{"formula": "forsterite (Mg2O4Si)", "sg": "Pnma", "xc": "PBEsol", "shear modulus G [GPa]": 77, "modulus of elasticity [GPa]": 192, "expt.": "shear modulus 82 GPa (forsterite, 298 K, polycrystalline average), Young's modulus 201 GPa (orthorhombic, polycrystal, 293 K, isotropic average from single-crystal data)"}
{"formula": "LuV2O6", "sg": "P-1", "case": "neutral V vacancy", "xc": "r2SCAN+U", "vacancy-induced Δμ_tot [Bohr magnetons]": 1}